Simulation summary

Formula & Symmetry & System & Method & Remark & Q (V_Rh mechanism, equilibrium, Rh-rich, from the most stable site) [eV] & Equilibrium activation energy Q for diffusion via Rh vacancies in the Al-rich limit, measured from its lowest-energy site [eV] \\
\hline
RhAl & Pm-3m & dissolved Sc, rich limits set by the pure elements or spontaneous vacancies, ignoring other compounds & r²SCAN & this method missed its lab check; may not be converged with the cell's size; this route is in doubt & 9.69 & 4.34 \\